formula & symmetry & system & method & remark & theoretical band gap Eg [eV] \\
\hline
YbNiSb & No. 216 & (001) plane strained biaxially by +1.2% & GGA-PBEsol & 4f levels left out & 0.00 \\
LaTeCl & No. 129 & -3.6% [110] uniaxial strain & GW (G0W0@PBE) & - & 1.17 \\